Q: What does ωB97X-D3(BJ) give for the gas-phase Ga(CH3)3 + SiF4 ligand-exchange product complex before dissociation into Ga(CH3)2F and SiF3CH3 (spin singlet)?
A: The length of the Ga–C bond that is cleaved in the reaction is 4.17 Å, the bond order (Mayer) of the Ga–C bond broken on going from reactants to products is 0.00, the length of the Si–F bond that is cleaved in the reaction is 2.91 Å, the bond order (Mayer) of the Si–F bond broken on going from reactants to products is 0.06, the r(Ga–F) for the bond made in the reaction is 1.81 Å and the Ga–F Mayer BO (bond made in the reaction) is 0.80.

Q: What does ωB97X-D3(BJ) give for the gas-phase ligand-exchange reaction Ga(C2H5)3 + SiH3N(CH3)2 → Ga(N(CH3)2)(C2H5)2 + SiH3CH2CH3?
A: The bond length r(Ga–C) (reactant 1, reacting bond) is 1.98 Å, the Ga-C Mayer BO (reacting bond, reactant 1) is 1.01, the Hirshfeld stockholder charge of the first reactant's gallium atom is 0.50 e, the separation between the Si and N atoms of the second reactant's reacting bond is 1.72 Å, the second-reactant Mayer bond order for the Si–N bond that undergoes reaction is 1.11 and the Hirshfeld charge on Si in the second reactant is 0.34 e.

Task: estimate the ωB97X-D3(BJ) result for the gas-phase proton-transfer reaction GaH(C2H5)2 + H2 → GaH2(C2H5) + C2H6.
Answer: bond length r(Ga–C) (reactant 1, reacting bond) 1.97 Å, Ga-C Mayer BO (reacting bond, reactant 1) 1.01, Hirshfeld stockholder charge of the first reactant's gallium atom 0.46 e, reacting H–H bond distance in reactant 2 0.76 Å and Mayer bond order of the reacting H–H bond in the second reactant 1.00